Ru2Pt (Immm), (010) slab, slab thickness = 9.6 Å by LDA+SOC -> E_vac − EF 5.36 eV
GeSi3C3Sn (P3m1), (11-20) slab, slab thickness = 5.0 Å by DFT (PBEsol) -> E_vac − EF 4.78 eV
Cs2ZrPAs (Immm), (010) surface, 5.3 Å film by DFT (PBE) -> E_vac − EF 2.90 eV
MoSi3C4 (P3m1), (11-20) slab, slab thickness = 4.7 Å by WC -> E_vac − EF 4.75 eV
TaNbN2 (P-6m2), (11-20) surface, 4.4 Å film by DFT-LDA -> E_vac − EF 4.24 eV
Be3Mn (Pm-3m), (111) surface, 11.2 Å film by DFT-LDA (remark: doubtful) -> E_vac − EF 5.43 eV
Ta2BP, (11-20) film, about 8 Å thick (on the ordered crystal's own axes), with C for the outermost B by WC -> E_vac − EF 4.27 eV
NiAs-type SnCu, (10-10) slab, slab thickness = 7.1 Å by r2SCAN meta-GGA -> E_vac − EF 4.25 eV
CdI2-type FeBr2, two-dimensional crystal, number of layers: 1 by DFT (PBEsol) -> E_vac − EF 4.92 eV
TaW (Cmmm), (010) slab, slab thickness = 6.9 Å by vdW-DF-cx -> E_vac − EF 4.52 eV
AgBiOTe (P4/nmm), (100) surface, 6.1 Å film by DFT (PBEsol) (remark: doubtful) -> E_vac − EF 3.73 eV
HfZrTi2N4 (R-3m), (11-20) slab, slab thickness = 4.7 Å by DFT (PBE) -> E_vac − EF 3.27 eV
V3S4 (P63/m), (0001) surface, 6.4 Å film by vdW-DF (remark: doubtful) -> E_vac − EF 4.71 eV
dhcp Pd, (0001) slab, slab thickness = 4.5 Å by optB88-vdW -> E_vac − EF 5.53 eV; vs observed: Pd (Fm-3m): work function 4.99 eV (Richardson value, thermionic emission)
Fe2CoMn (P4/mmm), (110) slab, slab thickness = 5.9 Å by DFT (PBEsol) -> E_vac − EF 4.84 eV
HfN (P63mc), (11-20) surface, 6.9 Å film by rev-vdW-DF2 -> E_vac − EF 3.87 eV; vs observed: HfN (Fm-3m): work function 3.7 eV